Computed values

compound, system, method, remark, standard Gibbs free energy change at 25 °C [kJ/mol]
"aqueous conversion of [MoO3(C2H3O2)(C2H4O2)]⁻ (octahedral, singlet, ligand bound by 3 carboxyl O, protonated at carboxyl O) to [MoO2(C2H3O2)2(OH)(H2O)]⁻ (octahedral, singlet, ligand bound by 2 carboxyl O)", "balanced by liquid water; ligand, in any protonation state: acetate", ωB97M-V/SMD//B3LYP-D4 with 12 explicit outer waters and a learned potential's vibrations, not checked against measurements; unsure by about 10 kJ/mol, 7.0